We ran DFT-LDA on AgInSeTe (R3m) and found that its density of electronic states g(E) within roughly 0.2 eV on either side of the Fermi level is 0.292 states/eV per atom and its Fermi-surface average of vF is 3.189 10⁵ m/s.

When the BaSr4Ca8(100) surface (C2/m) (12.6 Å film) is calculated with HSE06 hybrid DFT, the work function is 2.73 eV.

When the (10-10) surface of Co5Pd (P-3m1) (13.1 Å film) is calculated with r2SCAN meta-GGA, the density of electronic states g(E) within roughly 0.2 eV on either side of the Fermi level is 0.814 states/eV per atom, the spin polarisation of the electronic states near the Fermi level is -65.31 % and the highest spin moment of any atom is 2.129 Bohr magnetons.

When the Gd2B3C2(010) surface (Cmmm) (20.5 Å film) is calculated with HSE06 hybrid DFT, the density of electronic states g(E) within roughly 0.2 eV on either side of the Fermi level is 0.236 states/eV per atom, the spin polarisation of the electronic states near the Fermi level is 3.97 % and the highest spin moment of any atom is 7.106 Bohr magnetons.

We ran r2SCAN meta-GGA on substitutional Ni on the Fe site in orthorhombic FeB4 (1 in 8) and found that its density of electronic states g(E) within roughly 0.4 eV on either side of the Fermi level is 0.314 states/eV per atom.

When Sr substituting for Y in YRu2CP (C2/c) (1 in 6) is calculated with r2SCAN+SOC, the density of electronic states g(E) within roughly 0.4 eV on either side of the Fermi level is 0.374 states/eV per atom.

We ran r2SCAN meta-GGA on Cu4Ni2InSn (Imma) and found that its average volume per atom is 13.4 Å^3/atom.

When the (100) surface of SrPdSi3 (I4mm) (10.7 Å film) is calculated with HSE06 hybrid DFT (remark: doubtful: it includes the strain energy of another functional's geometry), the E_surf is 0.85 J m⁻².

We ran r2SCAN meta-GGA on the neutral H interstitial in CrNi6Sb (P4/mmm) (32-atom cell, from the pure elements) and found that its energy of formation is -0.11 eV.

When PdAsN (P213) is calculated with r2SCAN meta-GGA (remark: doubtful), the PdN2–PdAs2 mixing energy (Pa-3 endmembers as reference) is 138.1 meV/atom.

We ran OFR2 on a neutral Ir vacancy in Y2IrPdC (P4/mmm) (40-atom cell) and found that its density of electronic states g(E) within roughly 0.4 eV on either side of the Fermi level is 0.421 states/eV per atom.

We ran DFT (PBEsol) on substitutional Zr on the Ti site (site 1 of 2) in Cu2Ti3O8 (C2/m) (1 in 6) (remark: not the ground state) and found that its computed energy separation between the highest filled and lowest empty states is 0.000 eV.